First-principles data

Q: What does rev-vdW-DF2 give for LaHCl2 (space group R3m, rhombohedral)?
A: The calculated bandgap energy is 4.02 eV.

Q: What does optB88-vdW give for BaSrPd2Te2 (space group Pc, monoclinic)?
A: The calculated bandgap energy is 0.35 eV.